{"formula": "Ca2YAg(110) slab", "sg": "No. 99", "case": "d_slab = 10.3 Å", "xc": "MGGAC", "work function [eV]": 2.97}
{"formula": "CaCuBi", "sg": "F-43m", "case": "(110) surface, 11.6 Å film", "xc": "DFT (r2SCAN)", "work function [eV]": 3.38}
{"formula": "Cr4SnS8(001) slab", "sg": "No. 216", "case": "d_slab = 10.0 Å", "xc": "DFT-LDA", "work function [eV]": 5.20}
{"formula": "Y4CTe2(001) slab", "sg": "No. 12", "case": "d_slab = 14.6 Å", "xc": "DFT (PBEsol)", "work function [eV]": 2.90}
{"formula": "ThCd2(10-11) slab", "sg": "No. 191", "case": "d_slab = 10.6 Å", "xc": "r2SCAN+SOC", "work function [eV]": 3.68}
{"formula": "WPt2Ni2(100) slab", "sg": "No. 12", "case": "d_slab = 9.0 Å", "xc": "r2SCAN+rVV10", "work function [eV]": 5.09}
{"formula": "CaSc4Zn5(101) slab", "sg": "No. 123", "case": "d_slab = 9.9 Å", "xc": "HISS", "work function [eV]": 3.51}
{"formula": "Y5PdCu4", "sg": "P4/mmm", "case": "(110) surface, 9.7 Å film", "xc": "SOGGA", "work function [eV]": 3.19}